Simulation summary

At the DFT-r2SCAN level, Ta2CoB2 (space group Immm) shows an imaginary part of the interband dielectric function at 0.5 eV of 91, an imaginary part of the interband dielectric function at 0.75 eV of 68, an imaginary part of the interband dielectric function at 1 eV of 48, an imaginary part of the interband dielectric function at 1.25 eV of 35, an imaginary part of the interband dielectric function at 1.5 eV of 26 and an imaginary part of the interband dielectric function at 2 eV of 17.

At the DFT-r2SCAN level, IrTe2 (iridium telluride) (space group No. 12) shows an imaginary part of the interband dielectric function at 0.5 eV of 17, an imaginary part of the interband dielectric function at 0.75 eV of 18, an imaginary part of the interband dielectric function at 1 eV of 13, an imaginary part of the interband dielectric function at 1.25 eV of 17, an imaginary part of the interband dielectric function at 1.5 eV of 15 and an imaginary part of the interband dielectric function at 2 eV of 17.

At the DFT-r2SCAN level, Mg3RhCu2In3 intermetallic (space group No. 189) shows an imaginary part of the interband dielectric function at 3 eV of 12 and an imaginary part of the interband dielectric function at 5 eV of 4.2.

According to DFT-r2SCAN, TbNi12B6 (terbium nickel boride) (space group No. 166) has an imaginary part of the interband dielectric function at 3 eV of 9.6 and an imaginary part of the interband dielectric function at 5 eV of 8.6.